First-principles data

Crystal & Symmetry & System & Method & Remark & Result \\
\hline
hexagonal FeTaB$_{4}$ & P6/mmm & - & HSE06 & doubtful: it includes the strain energy of another functional's geometry & heat of formation -0.25 eV/atom \\
tetragonal Cu$_{4}$Ag & P4/nmm & cobalt substitutional on copper (site 3 of 4), 12.5% Co & BLYP & - & electronic DOS in a window of about ±0.4 eV centered on the Fermi energy 0.479 states/eV per atom; spin polarization near E$_{F}$ -40.47 %; net μ$_{spin}$ per cell 1.514 μB; largest local magnetic moment (spin contribution) 1.611 μB \\
BaAgCuSb2 & P4/nmm & neutral Sb vacancy (5-fold site), 30-atom cell & r2SCAN & - & average outward movement of the atoms coordinating the defect site -0.120 angstrom; largest atomic shift in the host crystal 0.354 angstrom \\
tetragonal NiV & P4/nmm & (100) slab, 8.8 Å film & HSE06 & doubtful: it includes the strain energy of another functional's geometry & E$_{surf}$ 2.94 J m-2 \\
rhombohedral HgSnSe$_{2}$ & R3m & - & rVV10 & doubtful & electron effective mass m* 0.39 m₀ \\
ZrNbFe2Co2 & Imm2 & - & mBEEF & doubtful: it includes the strain energy of another functional's geometry & mixing energy relative to ZrNbCo$_{4}$ and ZrNbFe$_{4}$ in the F$\bar{4}$3m structure -16.99 meV/atom \\
tetragonal InPdMg$_{2}$ & P4/mmm & - & r2SCAN & - & D$_{calc}$ 6.062 g/cm3; average nearest-neighbor distance 2.943 angstrom; mean nearest-neighbour (NN) distance of palladium for a coordination number of 12 2.969 angstrom; mean nearest-neighbour (NN) distance of magnesium for a coordination number of 12 2.969 angstrom \\
BaV2P4O14 & P-1 & S substituting for O (site 5 of 7), 1 in 28 & r2SCAN & - & ΔE$_{sub}$ 3.44 eV \\
TiNb3C2P2 & P3m1 & - & MACE-MPA-0 (machine-learned potential) & - & heat of formation -0.87 eV/atom \\
rhombohedral SbSeCl & R$\bar{3}$m & two-dimensional (2D) nanosheet, 5 layers & HSE12+SOC & - & electron effective mass m* 0.20 m₀ \\
AgBSe$_{2}$ & - & gallium substitutional on boron in a sheet, 1 in 8 & PBEsol & - & E$_{vac}$ − E$_{CBM}$ 4.13 eV \\
MoSi2-type PdTi$_{2}$ & I4/mmm & arsenic substitutional on palladium, 1 in 9 & r2SCAN & - & unit-cell parameter a 3.129 angstrom; cell length c 9.786 angstrom; mean distance between the dopant and its 8 nearest neighbours 2.717 angstrom; lattice volume change on a per-atom basis 0.229 % \\
tetragonal lanthanum monoantimonide (LaSb) & P4/mmm & (110) slab, 11.7 Å film & r2SCAN & - & E$_{surf}$ 0.70 J m-2 \\
rhombohedral CdPb$_{4}$STe$_{4}$ & R$\bar{3}$m & (11$\bar{2}$0) slab, 4.4 Å film & HSE06 & - & E$_{vac}$ − E$_{CBM}$ 3.38 eV \\
TiP2O6F2 & P-3 & sheet, 2 layers & HSEsol & - & computed smallest valence-to-conduction band gap at the same k-point 4.875 eV \\
CaTlSCl & R3m & - & r2SCAN+rVV10 & - & V/N 27.5 Å³/atom \\